Task: estimate the r²SCAN result for Ra2CmOsO6 [Fm-3m].
Answer: formation energy per atom -2.60 eV/atom